Calculated properties

We ran HSE06 on GeS2SbScSe3Sn (P3m1, #156) (remark: doubtful: it includes the strain energy of another functional's geometry) and found that its energy of mixing from ScSnGeSbSe5 and ScSnGeSbS5 in the P3m1 structure is 30.85 meV/atom. We ran HSE06 on ScSnGeSbSe2S3 (P3m1) (remark: doubtful: it includes the strain energy of another functional's geometry) and found that its energy of mixing from ScSnGeSbSe5 and ScSnGeSbS5 in the P3m1 structure is -7.745 meV/atom.